Simulation summary

* orthorhombic NbPtGe (Pnma): DFT-PBEsol density 12.68 g/cm³, states at Fermi level 0.61 per eV per atom
* Hg2SiF6 (P3m1): DFT-r2SCAN density 5.64 g/cm³, cohesive energy 3.66 eV/atom
* hexagonal NaSnN (P6_3mc): optB86b-vdW density 4.86 g/cm³, energy above competing phases 16 meV/atom
* CsCl-type thorium monoantimonide: DFT-r2SCAN density 10.09 g/cm³, energy above competing phases 164 meV/atom, cohesive energy 5.18 eV/atom, states at Fermi level 0.50 per eV per atom
* tetragonal ZrHg (P4/mmm): DFT-r2SCAN density 11.35 g/cm³, energy above competing phases -58 meV/atom, states at Fermi level 0.54 per eV per atom
* trigonal YAgTe2 (P-3m1): r2SCAN+rVV10 density 6.58 g/cm³, energy above competing phases 7 meV/atom, cohesive energy 4.19 eV/atom [experimental value: YAgTe2 (trigonal, CuScS2 type, P3m1): density 6.6 g/cm³ (X-ray)]
* triclinic TlTaBr6Cl2 (P-1): r2SCAN+rVV10 density 5.23 g/cm³, energy above competing phases 30 meV/atom, cohesive energy 3.20 eV/atom
* trigonal WSeS (tungsten sulfoselenide) (P-3m1): r2SCAN+rVV10 density 8.43 g/cm³, energy above competing phases 11 meV/atom, cohesive energy 5.48 eV/atom